At the MACE-MPA-0 (machine-learned potential) level, ordered Hf₀.₇₅Zr₀.₂₅C (Pm-3m, cubic) shows a formation energy of -0.99 eV per atom.
At the PBEsol+U level, MgCoF₄ (Cmmm, orthorhombic) shows a hole mass (harmonic mean over directions) of 5.657 m_e and a largest spin moment on one atom of 2.813 μB.